Ba4LiZn (P4/mmm) / GGA-PBEsol / density of states within about 0.2 eV of the Fermi level 1.158 states/eV per atom / shear modulus (Hill average) 9.25 GPa / Young's modulus (Hill average) 22.15 GPa / elastic constant C11 28.45 GPa / elastic constant C12 5.78 GPa / elastic constant C13 6.36 GPa